| formula | space group | system | theory | remark | result |
|---|---|---|---|---|---|
| Al1 Rh1 | #221 | self-supporting film (orientation (100), thickness 0.74 nm), 5 atomic layers, Al-terminated on both sides, T = 300 K, transport along [010] | RPBE on rescaled r2SCAN geometries | not checked against measurements; functionals differ widely on its moments | conductance per unit width in the ballistic limit (Fermi energy shifted by -0.2 eV) 5.70 G₀/nm; conductance per unit width in the ballistic limit (Fermi energy shifted by -0.1 eV) 7.11 G₀/nm; conductance per unit width in the ballistic limit (Fermi energy shifted by +0.1 eV) 8.05 G₀/nm; conductance per unit width in the ballistic limit (Fermi energy shifted by +0.2 eV) 10.0 G₀/nm |
| Co | Fm-3m | free-standing 0.4 nm thick (111) film, 2 atomic layers, 300 K, current along [10-1] | DFT-PBEsol | not checked against measurements | conductance per unit width in the ballistic limit (Fermi energy shifted by -0.2 eV) 7.43 G₀/nm; conductance per unit width in the ballistic limit (Fermi energy shifted by -0.1 eV) 7.11 G₀/nm; conductance per unit width in the ballistic limit (Fermi energy shifted by +0.1 eV) 6.52 G₀/nm; conductance per unit width in the ballistic limit (Fermi energy shifted by +0.2 eV) 6.27 G₀/nm |
| P1 Ta1 | #109 | self-supporting film (orientation (112), thickness 0.65 nm), 6-atomic-layer slab, asymmetrically terminated, topmost layer Ta, 300 K, J ∥ [1-10] | RPBE on rescaled r2SCAN geometries | not checked against measurements; functionals differ widely on its moments | conductance per unit width in the ballistic limit (Fermi energy shifted by -0.2 eV) 2.97 G₀/nm; conductance per unit width in the ballistic limit (Fermi energy shifted by -0.1 eV) 3.61 G₀/nm; conductance per unit width in the ballistic limit (Fermi energy shifted by +0.1 eV) 3.65 G₀/nm; conductance per unit width in the ballistic limit (Fermi energy shifted by +0.2 eV) 3.52 G₀/nm |
| IrAl | Pm-3m | free-standing 1.95 nm thick (100) film, 13 atomic layers, both faces Al-terminated, 300 K, current along [010] | DFT-r2SCAN | not checked against measurements; the relaxation wasn't fully converged; magnetic here, unlike the bulk, perhaps spuriously | ballistic conductance per unit width 8.58 G₀/nm; Sharvin conductance per unit cross section GSh/A 0.342 ×10¹⁵ S/m²; ballistic G/A as a fraction of the bulk value 1.06; (σ/τ)/(σ/τ)_bulk at equal constant τ 0.996; majority-spin ballistic conductance fraction G_maj/(G_maj + G_min) 68 % |
| Al1 Ni1 | #221 | self-supporting film (orientation (110), thickness 0.61 nm), slab of 3 atomic layers, ordered H adlayer (8.6 atoms/nm²) on the top surface, 300 K, transport along [001] | DFT-r2SCAN | not checked against measurements | conductance per unit width in the ballistic limit (Fermi energy shifted by -0.2 eV) 8.57 G₀/nm; conductance per unit width in the ballistic limit (Fermi energy shifted by -0.1 eV) 7.66 G₀/nm; conductance per unit width in the ballistic limit (Fermi energy shifted by +0.1 eV) 6.72 G₀/nm; conductance per unit width in the ballistic limit (Fermi energy shifted by +0.2 eV) 6.46 G₀/nm |
| CoSi2 | Fm-3m | free-standing 1.24 nm thick (100) film, 9 atomic layers, both faces Si-terminated, with 7.1 N atoms/nm² adsorbed in an ordered layer on the top face, 300 K, current along [001] | RPBE on rescaled r2SCAN geometries | not checked against measurements | conductance per unit width in the ballistic limit (Fermi energy shifted by -0.2 eV) 10.6 G₀/nm; conductance per unit width in the ballistic limit (Fermi energy shifted by -0.1 eV) 9.85 G₀/nm; conductance per unit width in the ballistic limit (Fermi energy shifted by +0.1 eV) 9.11 G₀/nm; conductance per unit width in the ballistic limit (Fermi energy shifted by +0.2 eV) 8.58 G₀/nm |
| Al1 Ru1 | #221 | self-supporting film (orientation (110), thickness 1.05 nm), slab of 5 atomic layers, ordered F adlayer (7.9 atoms/nm²) on the top surface, 300 K, transport along [1-10] | PBEsol on rescaled r2SCAN geometries | not checked against measurements; functionals differ widely on its moments | conductance per unit width in the ballistic limit (Fermi energy shifted by -0.2 eV) 11.8 G₀/nm; conductance per unit width in the ballistic limit (Fermi energy shifted by -0.1 eV) 11.7 G₀/nm; conductance per unit width in the ballistic limit (Fermi energy shifted by +0.1 eV) 8.49 G₀/nm; conductance per unit width in the ballistic limit (Fermi energy shifted by +0.2 eV) 7.68 G₀/nm |
| Pt1 Si1 | #62 | self-supporting film (orientation (001), thickness 1.19 nm), slab of 16 atomic planes cleaved to leave Si 0.66 Å above the underlying Pt plane on each face, conduction along [010] at 300 K | RPBE on rescaled r2SCAN geometries | not checked against measurements | conductance per unit width in the ballistic limit (Fermi energy shifted by -0.2 eV) 7.99 G₀/nm; conductance per unit width in the ballistic limit (Fermi energy shifted by -0.1 eV) 7.54 G₀/nm; conductance per unit width in the ballistic limit (Fermi energy shifted by +0.1 eV) 7.18 G₀/nm; conductance per unit width in the ballistic limit (Fermi energy shifted by +0.2 eV) 8.52 G₀/nm |
| CuAl2 | I4/mcm | free-standing 1.13 nm thick (110) film, 11 atomic layers, both faces Al-terminated and cut 0.77 Å above the next Cu layer, 300 K, current along [1-1-1] | DFT-r2SCAN | not checked against measurements | ballistic conductance per unit width 12.8 G₀/nm; Sharvin conductance per unit cross section GSh/A 0.879 ×10¹⁵ S/m²; ballistic G/A as a fraction of the bulk value 0.920; (σ/τ)/(σ/τ)_bulk at equal constant τ 0.810 |
| Nb | #229 | self-supporting film (orientation (111), thickness 0.67 nm), 7 monolayers, 300 K, transport along [10-1] | RPBE on rescaled r2SCAN geometries | not checked against measurements; functionals differ widely on its moments | conductance per unit width in the ballistic limit (Fermi energy shifted by -0.2 eV) 6.82 G₀/nm; conductance per unit width in the ballistic limit (Fermi energy shifted by -0.1 eV) 5.52 G₀/nm; conductance per unit width in the ballistic limit (Fermi energy shifted by +0.1 eV) 6.05 G₀/nm; conductance per unit width in the ballistic limit (Fermi energy shifted by +0.2 eV) 6.43 G₀/nm |
| Ni1 Si2 | #225 | self-supporting film (orientation (100), thickness 0.72 nm), 5 atomic layers, Si-terminated on both sides, T = 300 K, transport along [011] | DFT-r2SCAN | not checked against measurements | ballistic conductance per unit width 9.07 G₀/nm; Sharvin conductance per unit cross section GSh/A 0.980 ×10¹⁵ S/m²; ballistic G/A as a fraction of the bulk value 1.78; (σ/τ)/(σ/τ)_bulk at equal constant τ 2.37 |
| W | #229 | self-supporting film (orientation (110), thickness 2.24 nm), 10 monolayers, 300 K, transport along [1-1-1] | DFT-r2SCAN | not checked against measurements | ballistic conductance per unit width 27.6 G₀/nm; Sharvin conductance per unit cross section GSh/A 0.953 ×10¹⁵ S/m²; ballistic G/A as a fraction of the bulk value 1.14; (σ/τ)/(σ/τ)_bulk at equal constant τ 0.949 |
| Mo | Im-3m | free-standing 2.9 nm thick (110) film, 13 atomic layers, 300 K, current along [001] | RPBE on rescaled r2SCAN geometries | not checked against measurements | conductance per unit width in the ballistic limit (Fermi energy shifted by -0.2 eV) 44.6 G₀/nm; conductance per unit width in the ballistic limit (Fermi energy shifted by -0.1 eV) 47.2 G₀/nm; conductance per unit width in the ballistic limit (Fermi energy shifted by +0.1 eV) 50.1 G₀/nm; conductance per unit width in the ballistic limit (Fermi energy shifted by +0.2 eV) 52.8 G₀/nm |
| As1 Ta1 | #109 | self-supporting film (orientation (100), thickness 0.69 nm), 4 monolayers, 300 K, transport along [010] | PBEsol on rescaled r2SCAN geometries | not checked against measurements; very sensitive to the Fermi level | conductance per unit width in the ballistic limit (Fermi energy shifted by -0.2 eV) 4.78 G₀/nm; conductance per unit width in the ballistic limit (Fermi energy shifted by -0.1 eV) 3.68 G₀/nm; conductance per unit width in the ballistic limit (Fermi energy shifted by +0.1 eV) 2.29 G₀/nm; conductance per unit width in the ballistic limit (Fermi energy shifted by +0.2 eV) 3.91 G₀/nm |
| Al1 Pt1 | #198 | self-supporting film (orientation (100), thickness 0.73 nm), thickness: 6 atomic layers, termination on both faces: Al/Pt cut 0.92 Å above the next Al/Pt layer, temperature: 300 K, current direction: more conductive in-plane <100> | DFT-r2SCAN | not checked against measurements | ballistic conductance per unit width 4.47 G₀/nm; Sharvin conductance per unit cross section GSh/A 0.473 ×10¹⁵ S/m²; ballistic G/A as a fraction of the bulk value 2.34; (σ/τ)/(σ/τ)_bulk at equal constant τ 2.11 |
| Ir1 Si1 | #62 | self-supporting film (orientation (100), thickness 0.83 nm), slab of 9 atomic planes cleaved to leave Si 1.00 Å above the underlying Ir plane on each face, conduction along [010] at 300 K | PBEsol on rescaled r2SCAN geometries | not checked against measurements | conductance per unit width in the ballistic limit (Fermi energy shifted by -0.2 eV) 7.48 G₀/nm; conductance per unit width in the ballistic limit (Fermi energy shifted by -0.1 eV) 6.65 G₀/nm; conductance per unit width in the ballistic limit (Fermi energy shifted by +0.1 eV) 5.93 G₀/nm; conductance per unit width in the ballistic limit (Fermi energy shifted by +0.2 eV) 6.18 G₀/nm |